First-principles data

We ran r²SCAN+rVV10 on ScNbN2 (scandium niobium nitride) (P6_3/mmc) and found that its E_f is -2.0 eV/atom.